Calculated properties

When the Co₆Cu (001) surface (space group C2/m) (d_slab = 14.7 Å) is calculated with PBEsol+DMFT, the calculated electronic band gap is 0.0 eV.
When HfNbPt₂Ge₂ (space group Pmn2₁) is calculated with DFT-r2SCAN, the calculated electronic band gap is 0.0 eV.
When the Ti₃W₄ (0001) surface (space group R-3m) (d_slab = 19.0 Å) is calculated with HSE12s, the calculated electronic band gap is 0.0 eV.
We ran HSE12s on CaMg₂ZnN (space group P4/mmm) and found that its calculated electronic band gap is 0.0 eV.
When NbPd₇ (space group Fmmm) is calculated with DFT-HSE06, the calculated electronic band gap is 0.0 eV.
We ran DFT-HSE06 on LaAlTa₂O₈ (space group P2) and found that its calculated electronic band gap is 5.3 eV.
When the Mo₃CoNi₂Si₃ (010) surface (space group Imm2) (d_slab = 6.1 Å) is calculated with DFT (LDA), the calculated electronic band gap is 0.0 eV.
When a 2D slab of Tl₂ReBr₆ (space group C2/m) (1 layer thick) is calculated with HSEsol (remark: not the ground state), the calculated electronic band gap is 2.3 eV.
We ran DFT-HSE06 on Ta₃TiC₄ (space group R-3m) and found that its calculated electronic band gap is 0.0 eV.
We ran HISS+SOC on the NiAuSnSb (11-20) surface (space group P3m1) (d_slab = 6.2 Å) and found that its calculated electronic band gap is 0.0 eV.
We ran DFT-HSE06 on the Ni₆BSn₂ (111) surface (space group Fm-3m) (d_slab = 8.7 Å) and found that its calculated electronic band gap is 0.0 eV.
When the Ba₂NH (11-20) surface (space group P-3m1) (d_slab = 9.6 Å) is calculated with DFT-HSE06, the calculated electronic band gap is 1.2 eV.